Formula & System & Method & Remark & Binding energy with an adjacent titanium vacancy, positive when binding is favorable [eV] \\
\hline
amorphous TiB$_{2}$ with one Ti atom replaced by Au & mean value over the sites sampled & PBEsol on r2SCAN geometries & not checked against measurements; a learned potential made the glass; some hops don't start from their lowest state; some hops differ from the host atom's; sites were chosen for an easy hop of the host's atom & 0.16 \\
amorphous Ti$_{42}$C$_{17}$N$_{41}$ with one Ti atom replaced by Ga & mean value over the sites sampled & r²SCAN & not checked against measurements; a learned potential made the glass; sites were chosen for an easy hop of the host's atom & 0.32 \\
Zn on Ti's site in amorphous Ti38B25N37 & mean over sites & RPBE on r2SCAN geometries & not checked against measurements; a learned potential made the glass; sites were chosen for an easy hop of the host's atom & 0.29 \\